Task: estimate the spin-polarized r²SCAN+rVV10 on geometries relaxed without spin result for a shorted MIM capacitor with a wurtzite Al<sub>0.67</sub>Sc<sub>0.33</sub>N(0001) dielectric and Pt(111) electrodes (8 cation planes thick, ordered alloy with zigzag chains of the rarer cation, fcc Pt strained to fit the film, abrupt single-domain model, with Sc in place of all the outermost cations at its top interface, at the top electrode) (remark: the same calculation in r2SCAN+rVV10 missed its lab check; includes any change in the interface's bonding).
Answer: n-type Schottky barrier for P away from the electrode relative to P toward it -0.77 eV

Task: estimate the PBEsol on r²SCAN+rVV10 geometries result for the short-circuited TiN(111)/Pca2_1-Hf<sub>0.5</sub>Zr<sub>0.5</sub>O<sub>2</sub>(001)/TiN(111) heterostructure with each electrode terminated by its Ti plane (8 cation planes thick, ordered alloy, rock-salt TiN strained to fit the film, single domain, polarization counted from cubic fluorite, with Al in place of all the outermost cations and 1/2 O removed for each outermost cation at its top interface, at the top electrode) (remark: the same calculation in r2SCAN+rVV10 missed its lab check; an interface reacted; includes any change in the interface's bonding).
Answer: n-type Schottky barrier for P away from the electrode relative to P toward it 0.88 eV

Q: What does PBEsol with a finer k-mesh on r²SCAN+rVV10 geometries give for the short-circuited VN(111)/Pca2_1-HfO<sub>2</sub>(001)/VN(111) heterostructure with each electrode terminated by its N plane (8 cation planes thick, rock-salt VN strained to fit the film, abrupt single-domain model, polarization counted from cubic fluorite) (remark: the same calculation in r2SCAN+rVV10 missed its lab check; an electrode reconstructed; includes any change in the interface's bonding)?
A: The n-type Schottky barrier for P away from the electrode relative to P toward it is -1.93 eV.

Task: estimate the PBEsol with a finer k-mesh on r²SCAN+rVV10 geometries result for an MFM capacitor at V = 0 (film: Pca21 Hf<sub>0.5</sub>Zr<sub>0.5</sub>O<sub>2</sub> (001), both electrodes: Mo (110)) (8 cation planes thick, ordered alloy, at +2% biaxial strain, bcc Mo strained to fit the film, abrupt single-domain model, polarization counted from cubic fluorite) (remark: the same calculation in r2SCAN+rVV10 missed its lab check; includes any change in the interface's bonding).
Answer: n-type Schottky barrier for P away from the electrode relative to P toward it -0.16 eV

Task: estimate the r²SCAN+rVV10 result for a shorted capacitor of wurtzite Al0.86B0.14N (0001) between N-ended VN(111) electrodes (8 cation planes thick, ordered alloy with zigzag chains of the rarer cation, rock-salt VN strained to fit the film, single domain) (remark: this method missed its lab check; an electrode reconstructed; an interface reacted; sensitive to spin; includes any change in the interface's bonding).
Answer: n-type Schottky barrier for P away from the electrode relative to P toward it 0.17 eV and effective screening length λ<sub>eff</sub> 0.006 Å

Q: What does RPBE on r²SCAN+rVV10 geometries give for a shorted capacitor of polar (Pca21) HfO2 (001) between W(110) electrodes (8 cation planes thick, bcc W strained to fit the film, abrupt single-domain model, polarization counted from cubic fluorite) (remark: the same calculation in r2SCAN+rVV10 missed its lab check; includes any change in the interface's bonding)?
A: The n-type Schottky barrier for P away from the electrode relative to P toward it is -0.46 eV.

Q: What does PBEsol on r²SCAN+rVV10 geometries give for ferroelectric orthorhombic (Pca2_1) Hf<sub>0.5</sub>Zr<sub>0.5</sub>O<sub>2</sub>(111) sandwiched between short-circuited Pt(111) electrodes (6 cation planes thick, ordered alloy, fcc Pt strained to fit the film, abrupt single-domain model, polarization counted from cubic fluorite, with 1 O added for each outermost cation at its top interface, at the top electrode) (remark: the same calculation in r2SCAN+rVV10 missed its lab check; an electrode reconstructed; includes any change in the interface's bonding)?
A: The n-type Schottky barrier for P away from the electrode relative to P toward it is -0.26 eV.

Q: What does PBEsol with a finer k-mesh on r²SCAN+rVV10 geometries give for a shorted parallel-plate capacitor made of (0001)-oriented WZ Ga<sub>0.67</sub>Sc<sub>0.33</sub>N and (111)-oriented, nitrogen-terminated VN electrodes (8 cation planes thick, ordered alloy with zigzag chains of the rarer cation, rock-salt VN strained to fit the film, abrupt single-domain model) (remark: the same calculation in r2SCAN+rVV10 missed its lab check; an electrode reconstructed; includes any change in the interface's bonding)?
A: The n-type Schottky barrier for P away from the electrode relative to P toward it is 0.34 eV.

Q: What does PBEsol with a finer k-mesh on r²SCAN+rVV10 geometries give for a shorted capacitor of polar (Pca21) Hf0.5Zr0.5O2 (001) between Al(111) electrodes (8 cation planes thick, ordered alloy, fcc Al strained to fit the film, abrupt single-domain model, polarization counted from cubic fluorite) (remark: the same calculation in r2SCAN+rVV10 missed its lab check; the electrode is strained by up to 6.9%; includes any change in the interface's bonding)?
A: The n-type Schottky barrier for P away from the electrode relative to P toward it is -0.17 eV.

Q: What does RPBE on r²SCAN+rVV10 geometries give for a shorted MIM capacitor with a wurtzite Al<sub>0.67</sub>Sc<sub>0.33</sub>N(0001) dielectric and Mo(110) electrodes (8 cation planes thick, ordered alloy with zigzag chains of the rarer cation, bcc Mo strained to fit the film, abrupt single-domain model, with Al in place of the metal of the electrode's first plane at its top interface, at the bottom electrode) (remark: the same calculation in r2SCAN+rVV10 missed its lab check; an electrode reconstructed; includes any change in the interface's bonding)?
A: The n-type Schottky barrier for P away from the electrode relative to P toward it is -0.40 eV.

Q: What does PBEsol on r²SCAN+rVV10 geometries give for a shorted capacitor of wurtzite Ga0.67Sc0.33N (0001) between Al-ended RhAl(001) electrodes (8 cation planes thick, ordered alloy with zigzag chains of the rarer cation, CsCl-type RhAl strained to fit the film, abrupt single-domain model) (remark: the same calculation in r2SCAN+rVV10 missed its lab check; includes any change in the interface's bonding)?
A: The n-type Schottky barrier for P away from the electrode relative to P toward it is -1.12 eV.

Task: estimate the RPBE on r²SCAN+rVV10 geometries result for a shorted capacitor of polar (Pca21) Hf0.5Zr0.5O2 (001) on Ti-ended TiN(111) and under Mo(110) (8 cation planes thick, ordered alloy, rock-salt TiN and bcc Mo strained to fit the film, abrupt single-domain model, polarization counted from cubic fluorite, at the top electrode) (remark: the same calculation in r2SCAN+rVV10 missed its lab check; includes any change in the interface's bonding).
Answer: n-type Schottky barrier for P away from the electrode relative to P toward it -0.15 eV